DFT results

Compound & Symmetry & System & Theory & Remark & log10 of the equilibrium concentration of dissolved O in atoms per host atom at 100 °C & log10 of the equilibrium concentration of dissolved O in atoms per host atom at 400 °C & log10 of the equilibrium concentration of dissolved O in atoms per host atom at 800 °C \\
\hline
cubic TaC & #225 & interstitial O atom, under 1 bar of O2, if no compound forms & r2SCAN & not checked against measurements & -31.9 & -19.6 & -13.9 \\
Al & Fm-3m & O trapped at a vacancy, vacancies in equilibrium, under 1 bar each of H2O and H2, if no compound forms & PBEsol on rescaled r2SCAN geometries & not checked against measurements; beyond the dilute limit, so only a formal value & 3.3 & 1.3 & 0.5 \\
Mo & Im-3m & interstitial O, under 1 bar each of H2O and H2, if no compound forms & r2SCAN+rVV10 on rescaled r2SCAN geometries & the same calculation in r2SCAN missed its lab check on heats of solution & -27.6 & -15.5 & -9.8 \\
hexagonal Os & #194 & O bound to a monovacancy, vacancies in equilibrium, under 1 bar of O2, if no compound forms & RPBE on rescaled r2SCAN geometries & not checked against measurements & -39.7 & -24.1 & -16.7 \\